At the WC level, the Pb_Ir defect in A15 IrV3 (doped with 25% lead) shows a density of states within about 0.4 eV of the Fermi level of 1.063 states/eV per atom.

At the r2SCAN+SOC level, a neutral Pd-on-Mg antisite in Mg2HfPd9 (P4/mmm) (48-atom cell, from the pure elements) (remark: doubtful: it includes the strain energy of another functional's geometry) shows a defect formation energy of 1.62 eV.

At the r2SCAN level, orthorhombic As2C2NbTi5 (Amm2) shows a calculated band gap of 0.00 eV.

According to r2SCAN, the (010) surface of monoclinic zirconium cobalt silicide ZrCoSi (P21/m) (7.5 Å thick film) has a mean distance to the nearest neighbour of 2.383 Å, a distance between the film's outermost nuclei of 6.098 Å and a shortest distance between two atoms of 2.226 Å.

According to HSE06, the Zn_Ga defect (site 3 of 5) in orthorhombic As4BGa7Sb4 (Amm2) (1 out of 14) has a calculated widest gap near the Fermi level of 0.632 eV and a calculated gap between filled and empty levels of 0.000 eV.

At the PBEsol+DMFT level, a (110)-cut slab of Fe5CoNi4 intermetallic (~8 Å thick ({310} of the parent tetragonal lattice), outermost Fe replaced by Pt) shows a calculated band gap of 0.00 eV.

At the HISS level, a (110)-cut slab of lanthanum titanium oxide La2Ti2O7 (approximately 12 Å thick, indexed in the ordered unit cell, with S on the outermost O sites) shows an ionization potential of 7.54 eV.

According to mBEEF, tetragonal PtMn intermetallic (P4/mmm) has a density of states within about 0.4 eV of the Fermi level of 0.395 states/eV per atom and a largest spin moment on one atom of 3.953 μB. In experiments on it, the ordered moment is 4.3 μB (tetragonal, for Mn, 290 K).